Compound	Symmetry	Case	Theory	Remark	Result
galena (PbS)	Fm-3m	Li on Pb's site	HSE06	this method missed its lab check	most positive stable charge state 0.00 e; minimum stable charge state -1 e
MgZn7Se8	F-43m	carbon interstitial defect, alloy with an ordered atomic arrangement	DD-RSH-CAM	a lower state may be missing; this method missed its lab check	most positive stable charge state 3 e; minimum stable charge state -2 e
alpha-diarsenic tritelluride	C2/m	palladium interstitial defect	HSE06	a lower state may be missing; a further charge may be stable; a charge may not be stable; this method missed its lab check	most positive stable charge state 2 e
Ga7AlAs8	F-43m	hydrogen interstitial defect, alloy with an ordered atomic arrangement	HSE06	a lower state may be missing	most positive stable charge state 1 e; minimum stable charge state -1 e
MgZn3Se4	P-43m	substitutional boron on the zinc site, alloy with an ordered atomic arrangement	HSE06	this method missed its lab check	most positive stable charge state 1 e; minimum stable charge state 0.00 e
w-indium mononitride	-	palladium interstitial defect	HSE06	a lower state may be missing; a charge may not be stable; a further charge may be stable; this method missed its lab check	most positive stable charge state 2 e
ZrO2	Pca21	interstitial Fe	DD-RSH-CAM	a lower state may be missing; a charge may not be stable; a further charge may be stable; the carriers may be the host's own; this method missed its lab check	most positive stable charge state 5 e
Al7BN8	Cm	substitutional gold on the boron site, alloy with an ordered atomic arrangement	r²SCAN with HSE06 band edges	a charge may not be stable	most positive stable charge state 2 e
sphalerite (zinc monosulfide)	-	substitutional scandium on the zinc site	HSE06	a further charge may be stable; this method missed its lab check	most positive stable charge state 1 e; minimum stable charge state 0.00 e
GaAlSb2	P-4m2	carbon interstitial defect, alloy with an ordered atomic arrangement	HSE06	a lower state may be missing; a charge may not be stable; this method missed its lab check	most positive stable charge state 1 e
stibnite diantimony trisulfide	Pnma	ruthenium interstitial defect	r²SCAN+rVV10 with HSE06 band edges	a lower state may be missing; a charge may not be stable	most positive stable charge state 6 e
zinc-blende ZnSe	-	silver interstitial defect	DD-RSH-CAM	a lower state may be missing; this method missed its lab check	most positive stable charge state 1 e; minimum stable charge state 0.00 e
Ge4SeS3	P-1	Na on Ge's site, an ordered alloy, on the 2i site with 3 S neighbours at a mean 2.44 Å	HSE06	not checked against measurements	most positive stable charge state 0.00 e; minimum stable charge state -1 e
tetragonal lead(II) titanate	P4mm	substitutional nitrogen on the oxygen site, substitutional on Wyckoff letter c (multiplicity 2), titanium coordination number 2, mean neighbour distance 1.97 Å	DD-RSH-CAM	a further charge may be stable; this method missed its lab check	most positive stable charge state 5 e
zinc-blende cadmium(II) telluride	-	gold interstitial defect	DD-RSH-CAM	a lower state may be missing; this method missed its lab check	most positive stable charge state 1 e; minimum stable charge state 0.00 e
GaAl7N8	Cm	substitutional sodium on the gallium site, alloy with an ordered atomic arrangement	DD-RSH-CAM	a further charge may be stable	most positive stable charge state 1 e; minimum stable charge state -2 e
MgZnSe2	P-4m2	Ti on Zn's site, an ordered alloy	HSE06	this method missed its lab check	most positive stable charge state 2 e; minimum stable charge state 0.00 e
orthorhombic Sb2Se3	Pnma	As on Se's site, on the 4c site with 5 Sb neighbours at a mean 3.00 Å	r²SCAN+rVV10 with HSE06 band edges	a further charge may be stable; this method missed its lab check	most positive stable charge state 5 e; minimum stable charge state -1 e
B adatom on free-standing monolayer 2H-MoTe2	-	-	dielectric-dependent range-separated hybrid r²SCAN	-	maximum stable charge state 1 e; lowest stable charge state -1 e
InAl3P4	P-43m	substitutional magnesium on the aluminum site, alloy with an ordered atomic arrangement	DD-RSH-CAM	a further charge may be stable; this method missed its lab check	most positive stable charge state 0.00 e; minimum stable charge state -1 e
Zn4SeS3	P-43m	substitutional potassium on the zinc site, alloy with an ordered atomic arrangement	DD-RSH-CAM	a lower state may be missing; a further charge may be stable; this method missed its lab check	most positive stable charge state 1 e; minimum stable charge state -1 e
rutile germanium(IV) oxide	-	substitutional rhodium on the germanium site	r²SCAN with HSE06 band edges	-	most positive stable charge state 1 e; minimum stable charge state -1 e
InAl3As4	P-43m	substitutional oxygen on the arsenic site, alloy with an ordered atomic arrangement	r²SCAN with HSE06 band edges	this method missed its lab check	most positive stable charge state 1 e; minimum stable charge state -1 e
anatase TiO2	I41/amd	Ag on Ti's site	HSE06	a further charge may be stable	most positive stable charge state 2 e